Simulation summary

formula	case	method	remark	mean In 3d core-level binding-energy shift over 22 In sites (relative to the In mean in the defect-free film) [eV]	lowest In 3d chemical shift from the mean indium binding energy in the defect-free film (22 sites where the atom is indium) [eV]	In 3d binding energy minus its mean over In atoms in the defect-free film, highest of 22 sites where the atom in question is In [eV]	site-to-site variation (1σ) in the In 3d core-level shift across the 22 sites where the atom in question is In [eV]	ΔEB(In 3d) relative to the In average in the defect-free film (mean of the 9 sites coordinated to 4 O) [eV]
amorphous In-Ga-Zn-O (In:Ga:Zn = 5:1:3)	metal with a share of the trapped electrons at an O vacancy (charge 0)	HSE06 ΔSCF on r2SCAN geometries	not checked against measurements; a learned potential made the glass; some sites may ionize in a larger cell; some sites aren't minima in HSE06	-0.31	-0.84	0.13	0.27	-0.28